Formula, Space group, System, Theory, Substitutional energy [eV]
hcp Ru, P63/mmc, "Mn substituting for Ru, 1 in 36", r²SCAN, 0.53
Sn5BiSe6, C2/m, "Sn-site Pb (PbSn) (site 3 of 3), 1 out of 20", PET-OMat-S (machine-learned potential), -0.24
Hf2TiMoN2, Amm2, "N-site P (PN) (next to 4 Hf, 1 Mo and 1 Ti), 1 out of 8", GGA-PBEsol, 3.13
InAl5P4Sb2, P3m1, "Al-site Ga (GaAl) (site 1 of 5), 1 out of 15", PET-OMat-S (machine-learned potential), 0.42
ZrCuGaGe, P4/nmm, "Li substituting for Cu, 1 in 8", HSE, -0.07
La3Fe2Sn7, P2/m, "La-site Ba (BaLa) (next to 4 Fe and 10 Sn), 1 out of 6", GGA-PBEsol, 0.70
Ca3Pt4Ga4, I-42m, "Ga-site Al (AlGa), 1 out of 12", r²SCAN, -0.30
Ti2CAs, R-3m, "Ti-site vanadium, 1 out of 14", r2SCAN+rVV10, 0.89